DFT results

With r²SCAN, we obtain for Mg₂Sc₇ (P3̄1m) a Sc 3d PDOS at EF (states/eV/Sc atom) of 0.95.